We ran r²SCAN on magnesium nickel rhodium germanide (MgNiRhGe) in F-43m and found that its interband ε2 at 0.5 eV is 41, its interband ε2 at 0.75 eV is 16, its interband ε2 at 1 eV is 11, its interband ε2 at 1.25 eV is 10, its interband ε2 at 1.5 eV is 9.9 and its interband ε2 at 2 eV is 12.

When La4SnTe2S in Imma is calculated with r2SCAN+rVV10, the interband ε2 at 0.5 eV is 21, the interband ε2 at 0.75 eV is 8.9, the interband ε2 at 1 eV is 6.1, the interband ε2 at 1.25 eV is 5.7, the interband ε2 at 1.5 eV is 6.9 and the interband ε2 at 2 eV is 7.5.

We ran r²SCAN on ScMgPtCu in F-43m and found that its interband ε2 at 3 eV is 8.3 and its interband ε2 at 5 eV is 7.2.

We ran r²SCAN on vanadium rhodium antimonide (VRhSb) in F-43m and found that its interband ε2 at 0.5 eV is 45, its interband ε2 at 0.75 eV is 20, its interband ε2 at 1 eV is 12, its interband ε2 at 1.25 eV is 20, its interband ε2 at 1.5 eV is 13 and its interband ε2 at 2 eV is 13.

We ran r2SCAN+rVV10 on bismuth indium selenide (BiInSe2) in C2/m and found that its interband ε2 at 0.5 eV is 0.05, its interband ε2 at 0.75 eV is 1.8, its interband ε2 at 1 eV is 3.4, its interband ε2 at 1.25 eV is 4.0, its interband ε2 at 1.5 eV is 4.6 and its interband ε2 at 2 eV is 7.0.

When ZrCu intermetallic in Pnma is calculated with r²SCAN, the interband ε2 at 3 eV is 12 and the interband ε2 at 5 eV is 6.8.

When HfNiAuAl intermetallic in P-3m1 is calculated with r²SCAN, the interband ε2 at 3 eV is 17 and the interband ε2 at 5 eV is 9.1.

We ran r²SCAN on Nb2CuP in P21/m and found that its interband ε2 at 3 eV is 17 and its interband ε2 at 5 eV is 10.

When zirconium copper phosphide (ZrCu2P2) in P-3m1 is calculated with r²SCAN, the interband ε2 at 3 eV is 17 and the interband ε2 at 5 eV is 7.7.

We ran r²SCAN on ScNb5 intermetallic in Cmmm and found that its interband ε2 at 0.5 eV is 146, its interband ε2 at 0.75 eV is 67, its interband ε2 at 1 eV is 45, its interband ε2 at 1.25 eV is 34, its interband ε2 at 1.5 eV is 26 and its interband ε2 at 2 eV is 16.

We ran r²SCAN on Zr2NbAl in Cmcm and found that its interband ε2 at 0.5 eV is 112, its interband ε2 at 0.75 eV is 72, its interband ε2 at 1 eV is 35, its interband ε2 at 1.25 eV is 23, its interband ε2 at 1.5 eV is 22 and its interband ε2 at 2 eV is 22.

We ran r²SCAN on zirconium rhodium silicide (Zr2RhSi) in Pmc2_1 and found that its interband ε2 at 0.5 eV is 74, its interband ε2 at 0.75 eV is 44, its interband ε2 at 1 eV is 40, its interband ε2 at 1.25 eV is 40, its interband ε2 at 1.5 eV is 34 and its interband ε2 at 2 eV is 26.